Computed values

CdS (space group F-43m, No. 216), slip by 1/2[1-10] on the (111) plane, glide set by LDA on r2SCAN geometries (remark: not checked against measurements) -> unstable stacking energy, atoms relaxed laterally as well as along the fault normal 702 mJ/m²
MoHBr3_ads on molybdenum (110) by rev-vdW-DF2 (remark: some starts fell apart, so it may be short-lived) -> net QTAIM charge on the adsorbate -1.45 e, adsorption-induced work function shift Δφ for a surface area of 1.12 nm² per adsorbate -0.50 eV, top harmonic vibrational frequency of the adsorbed species 1375 1/cm
perovskite SrHfO3 with 1 Y for Hf and 1 Nb for Hf in 8 formula units, lowest arrangement found, stress-free, space group P-1, pseudocubic axes a ≤ b ≤ c by DFT-PBEsol (remark: the same calculation in r2SCAN+rVV10 missed its lab check) -> soft-mode wavenumber along a 76 1/cm, wavenumber of the soft transverse optical phonon polarised along b 80 1/cm, c-axis soft-mode frequency 138 1/cm, a-axis soft-mode contribution normalized to the a-axis ionic dielectric constant 0.10, soft-mode fraction of the ionic dielectric constant along b 0.22, ratio of the soft-mode dielectric strength to the ionic permittivity along c 0.15
amorphous InGaZnO4 of low density (5.53 g/cm³), O atom (bonded to 4 In at 2.20 to 2.23 Å), defect-free, quenched sample 5 by LAK on r2SCAN geometries (remark: such values missed their lab check; a learned potential made the glass) -> ¹⁷O QCC (C_Q) -1.67 MHz
reactant complex of the gas-phase reaction Si(CH3)3(N(CH3)2) + cyclo[OSiH2OSiH2OSiH2] → Si(CH3)3(OSiH2OSiH2OSiH2N(CH3)2), singlet; second reactant: a molecular model of a siloxane ring of three Si; surface modeled: silica by ωB97X-D3(BJ) -> Si–N separation for the bond that undergoes scission in the reaction 1.79 angstrom, Mayer bond order of the reaction's scissile Si–N bond 0.88, Si–O separation for the bond that undergoes scission in the reaction 1.66 angstrom, Mayer bond order of the reaction's scissile Si–O bond 1.00, Si–O distance (bond formed in the reaction) 3.16 angstrom, Mayer bond order (MBO) of the Si–O bond created during the reaction 0.00
H interstitial in amorphous In2O3, averaged across samples by DD-PBE0 (remark: a learned potential made the glass; the activation energy is too high, to judge by measurements) -> effective long-range hopping barrier with the deepest site as energy zero, charge +1 1.35 eV
the reaction CH3C(O)2CHC(CH3)O* → acac* + O* on Rh(211), acac: acetylacetonate by harmonic transition-state theory on r2SCAN+rVV10//rev-vdW-DF2 (remark: the same calculation in rev-vdW-DF2 missed its lab check on barriers; the slab's lower magnetic state isn't used) -> lg(k_fwd/s⁻¹) at 200 °C 7.4, lg(k_fwd/s⁻¹) at 300 °C 8.4, lg(k_fwd/s⁻¹) at 400 °C 9.1, log10 of the reverse rate constant in s⁻¹ at 300 °C, per site at unit coverages 0.9
α-cristobalite SiO2(101) slab bearing 4.9 NH2 groups per square nanometer of surface, reaction N-H* + Sn(NMe2)4 → N-Sn(NMe2)3* + HNMe2 (first ligand exchange), lateral cell area of 1.63 nm² by r2SCAN+rVV10 (remark: the surface is metastable, as it has a lower form) -> zero-point vibrational contribution to the activation energy out of the adsorbed precursor state -0.10 eV, zero-point vibrational energy (ZPVE) correction to the TS energy, relative to the separated reactants -0.07 eV, ZPE shift of the initial-state adsorption energy (before reaction) 0.03 eV, ΔE_ZPE of the overall reaction, from separated reactants to separated products 0.00 eV